HSE06@PBE predicts that t-HfO₂ has a calculated bandgap energy of 6.40 eV. In the lab, HfO2 (phase not stated) shows a band gap of 5.68 eV (approximate value).
WC predicts that the Na₂TaNbO₆(112̄0) surface in R3̄, rhombohedral (film thickness 8.3 Å) has an ionization potential of 6.19 eV.
PBE+D3(BJ) gives TeSe₅ in C2, monoclinic a heat of formation of -0.01 eV atom⁻¹.
DFT (PBEsol) gives the (0001) surface of hexagonal Na3Sb in P63/mmc (18.9 Å film) an electron affinity (EA) of 2.31 eV. Experiment gives Na3Sb (P63/mmc) an electron affinity of 2.1 eV.